Calculated properties

When ordered Si0.5Ge0.5 (P21/m) (ε_biax = +2.4% in the (001) plane, all other strains zero) is calculated with GFN1-xTB (tight binding), the E(ε) − E(0) is 13.91 meV atom⁻¹ and the mean in-plane normal stress in the tension-positive convention is 3.732 GPa.
When S3Se3Sn2Ti (P3m1) is calculated with SevenNet-l3i5+D3(BJ) (machine-learned potential), the elastic constant C44 is 10.37 GPa.
When alpha-LiAlO2 (R-3m) is calculated with r²SCAN, the electron band mass is 0.52 m_0.
When Cd3Ga2Pt3 (Pmm2) is calculated with PET-OMat-S (machine-learned potential), the formation enthalpy is -0.19 eV atom⁻¹.